First-principles data

AsS2Sb2 (space group C2/m), Pt-for-Sb substitution (3-fold site), 1 of 12 replaced by MS-B86bl (remark: doubtful: it includes the strain energy of another functional's geometry) => substitution energy 0.89 eV